rhombohedral Ba4As2HBr (space group R-3m, #166) by r²SCAN → lowest optical phonon frequency at Γ (imaginary shown as negative) 31.45 1/cm, ⟨ε_∞⟩ 5.812, directionally averaged long-wavelength refractive index 2.411
trigonal Ti2Sn3S7Se3 (space group P3m1, #156), +1.5% uniaxial strain along [11-20] by r²SCAN+D3(BJ) → calculated band gap 0.32 eV
monoclinic K2MgGeSeS3 (space group Cm, #8) by vdW-DF2 → effective mass of electrons 0.78 m₀
trigonal ZrTi2Pt3Si3 (space group P3m1, #156), -1% biaxial strain in the (0001) plane by SCAN+rVV10 → calculated band gap 1.28 eV
orthorhombic Zr3Nb3Ir2 (space group Pmm2, #25) by optB88-vdW (remark: doubtful: it includes the strain energy of another functional's geometry) → E_form -0.45 eV atom⁻¹
rhombohedral CsIrTe2 (space group R-3m, #166), +1.5% uniaxial strain along [0001] by GGA-PBEsol (remark: doubtful) → static dielectric constant 16.2
pyrochlore La2Hf2O7 by r²SCAN → mean atomic volume 14.2 Å³ per atom
wurtzite CdSe, -1.5% biaxial strain in the (0001) plane by r²SCAN0 → calculated band gap 2.59 eV [experiment: unstrained CdSe (hexagonal, P63mc): band gap = 1.7 eV]
orthorhombic La2AlSi (space group Amm2, #38) by HSE → lowest optical phonon frequency at Γ (imaginary shown as negative) 96.01 1/cm
A15 V3As (space group Pm-3n) by revTPSS → mean atomic volume 12.8 Å³ per atom
tetragonal LaPd2GeSi (space group I4mm, #107), on the lattice of LaCu2GeSi by GGA-PBEsol → density of states within about 0.2 eV of the Fermi energy 0.571 states/eV per atom
Rb2Ag2TiSe4 (space group C222) by GGA-PBEsol → hole effective mass (harmonic mean over directions) 0.690 m₀, G_VRH 13.16 GPa, VRH-averaged elastic modulus E 33.70 GPa, Hill-averaged Poisson ratio 0.280, longitudinal sound speed in the polycrystalline material 2.941 km s⁻¹
cubic Co3Si (space group Fm-3m, #225) by DFT-LDA → density of states within about 0.2 eV of the Fermi energy 1.835 states/eV per atom, mean Fermi velocity ⟨v_F⟩ 1.666 10⁵ m/s, spin polarization near the Fermi level -73.76 %, largest single-site spin moment (m_max) 1.365 μ_B
orthorhombic Mo2RhCu (space group Pmmm, #47) by PET-OMAD-S (machine-learned potential) → B_0 238 GPa
rhombohedral GaAl4N5 (space group R3m, #160), at 2 GPa by r²SCAN → mean atomic volume 10.5 Å³ per atom
Ba2MgIn3 (space group Cm), at 2 GPa by HSE → calculated band gap 0.00 eV